Calculated properties

crystal & case & theory & remark & E$_B$(Mo 3d5/2) (E$_F$ = 0, calibrated to one experimental line) [eV] & Mo 3d5/2 binding energy shift relative to the substrate peak [eV] & Mo 3d5/2 initial-state shift vs. the substrate line [eV] & final-state term of ΔE$_B$(Mo 3d5/2) relative to the substrate peak [eV] \\
\hline
adsorbate-free Mo (110) facet & surface Mo atom (bonded to 10 Mo, and to Si of the adsorbate; level with the adsorbate-free surface's top heavy atom; one of 4 alike) beside reacted SiBr4 (split into BrSi (on Mo) and 3 × Br (on Mo)), coverage 0.89 × 10¹⁴ cm⁻² & r2SCAN ΔSCF on r2SCAN+rVV10 geometries & its lab check passed, but had no case like this; other products may be lower & 227.57 & -0.32 & -0.29 & -0.03 \\